| Crystal | Symmetry | System | measured | Theory | Remark | Result |
|---|---|---|---|---|---|---|
| zirconium tantalum boride ZrTaB$_{4}$ | No. 191 | 1 + 1 superlattice | - | r2SCAN | - | average volume per atom 10 A^3/atom |
| La3YO4Br2I2 | I4mm | - | - | HSE06+D3(BJ) | - | B$_{0}$ 45 GPa |
| TiCr$_{2}$SiC$_{4}$ | No. 156 | - | - | r2SCAN | doubtful: the average over energy may be far from the value at the Fermi level itself, and can even change the other way | near-Fermi-level density of states (DOS, window half-width ≈ 0.2 eV) 0.332 states/eV per atom |
| HfTiMn$_{4}$ intermetallic | No. 216 | - | - | PET-OMat-S (machine-learned potential) | - | average volume per atom 13 A^3/atom |
| Ag2ZnSiS4 | Pc | +3% biaxial strain in the (010) plane, other dimensions held | unstrained Ag2ZnSiS4 (Pc): optical gap 3.28 eV | DD-r2SCANH+SOC | - | theoretical energy gap 3.2 eV |
| NiC$_{2}$N$_{2}$SeS | No. 8 | +3% uniaxial strain along [010] | - | r2SCAN+rVV10 | - | total magnetic moment per atom 0.3 μ_B/atom |
| Cs$_{2}$SbOF$_{5}$ | No. 107 | - | - | AM05 | - | electron band mass 0.84 m_e |
| silver zinc aluminum sulfide AgZn$_{2}$AlS$_{4}$ | No. 121 | - | - | PBEsol | - | stiffness matrix element C13 65.99 GPa; stiffness matrix element C33 99.55 GPa; stiffness matrix element C44 38.24 GPa; Hill-averaged Poisson ratio 0.338; longitudinal sound speed in the polycrystalline material 5.288 km/s; polycrystalline shear wave velocity 2.616 km/s |
| antiperovskite Co$_{3}$PdN | - | - | - | PBEsol | - | heat of formation -0.1 eV per atom |
| BeZnPb$_{2}$Sb$_{2}$As$_{2}$ | No. 1 | - | - | PBEsol | - | polycrystalline shear wave velocity 1.909 km/s; Debye temperature Θ$_{D}$ from the average sound velocity 210.5 K |
| InAlN2 | R-3m | - | Al0.5In0.5N (alloy, wurtzite, P63mc): optical gap 2.56 eV (film, sputtered on sapphire, degenerate n-type 10^20-10^21 cm-3, Burstein-Moss shifted) | HSE06 | - | theoretical energy gap 3.1 eV |
| hafnium titanium carbide HfTi$_{5}$C$_{3}$ | No. 157 | - | - | SG4 | - | near-Fermi-level density of states (DOS, window half-width ≈ 0.2 eV) 0.726 states/eV per atom |
| Co$_{2}$PtNi intermetallic | No. 139 | -3% biaxial strain in the (100) plane, other dimensions held | - | rMS-RPBEl | - | near-Fermi-level density of states (DOS, window half-width ≈ 0.2 eV) 0.738 states/eV per atom; average v$_{F}$ 4.059 10⁵ m/s; spin polarisation of the electronic states near the Fermi level -57.47 %; highest spin magnetic moment among all atomic sites 1.896 μB |
| Hf$_{2}$Au$_{3}$Rh intermetallic | No. 99 | - | - | PBEsol | - | bulk resistivity × MFP, c direction 52.68 10⁻¹⁶ Ω m² |
| Ga2AlNP2 | I-4m2 | -1.2% biaxial strain in the (001) plane | - | r2SCAN | - | strain component in the direction normal to (001) 1.144 % |
| SnPbGe$_{2}$Te$_{6}$ | No. 149 | - | - | LDA | - | near-Fermi-level density of states (DOS, window half-width ≈ 0.2 eV) 0.375 states/eV per atom |
| YLaAl2O6 | R-3 | - | - | SevenNet-l3i5 (machine-learned potential) | without LO-TO splitting | maximum zone-center phonon frequency (no LO-TO splitting) 609 cm-1 |
| 4H-SnS2 | P63mc | -2.4% uniaxial strain along [11-20] | unstrained SnS2 (CdI2 type (C6), P-3m1): smallest direct gap 2.88 eV (direct transition, optical absorption) | HSE06+D3(BJ) | - | theoretical smallest valence-to-conduction band gap at the same k-point 2.409 eV |
| In$_{6}$N$_{3}$PAs$_{2}$ | No. 157 | - | - | r2SCAN | - | average volume per atom 21 A^3/atom |
| barium lanthanum cobalt selenide BaLaCoSe$_{4}$ | No. 107 | - | - | r2SCAN | without LO-TO splitting | maximum zone-center phonon frequency (no LO-TO splitting) 315 cm-1 |
| AlGa3P4 | P3m1 | - | - | PET-OMat-S (machine-learned potential) | - | heat of formation -0.5 eV per atom |
| tantalum germanide Ta$_{2}$Ge | No. 140 | - | - | PET-OMAD-S (machine-learned potential) | - | B$_{0}$ 196 GPa |
| Sr$_{4}$SnGeO$_{8}$ | No. 12 | - | - | r2SCAN | without LO-TO splitting | maximum zone-center phonon frequency (no LO-TO splitting) 787 cm-1 |
| PdSn intermetallic | No. 63 | - | - | PBEsol | - | lowest zone-center optical phonon frequency (negative if imaginary) 71.30 cm-1 |
| strontium iron iridium selenide SrFeIrSe$_{6}$ | No. 149 | - | - | HSE06 | doubtful | heat of formation -0.6 eV per atom |
| HfPtRhIn intermetallic | No. 216 | - | - | LDA | - | near-Fermi-level density of states (DOS, window half-width ≈ 0.2 eV) 0.582 states/eV per atom; average v$_{F}$ 5.127 10⁵ m/s |
| iron gallium silicide FeGa$_{2}$Si | No. 194 | on the lattice of FeAl2Si | - | PBEsol | - | average nearest-neighbor distance 2.401 Å; average nearest-neighbor distance at the 11-coordinate Ga site 2.619 Å |
| scandium cobalt silicide ScCoSi | No. 129 | - | - | MS0 | - | near-Fermi-level density of states (DOS, window half-width ≈ 0.2 eV) 0.451 states/eV per atom |
| Ir$_{3}$Ga$_{2}$Al intermetallic | No. 123 | - | - | AM05 | - | average volume per atom 14 A^3/atom |
| Ti3NbZn2 | P4/mmm | - | - | optB86b-vdW | - | near-Fermi-level density of states (DOS, window half-width ≈ 0.2 eV) 1.036 states/eV per atom |
| SnPb$_{5}$S$_{2}$Te$_{4}$ | No. 8 | - | - | HSE06 | - | average volume per atom 32 A^3/atom |
| CsRbLiRhBr$_{6}$ | No. 156 | +1.5% biaxial strain in the (11-20) plane | - | r2SCAN | - | theoretical smallest valence-to-conduction band gap at the same k-point 1.840 eV |